DFT results

- NbCoNi3Ag (R3m): hybrid DFT (HSE06) (remark: doubtful: it includes the strain energy of another functional's geometry) NbCo₄Ag–NbNi₄Ag mixing energy (F-43m endmembers as reference) 131.2 meV per atom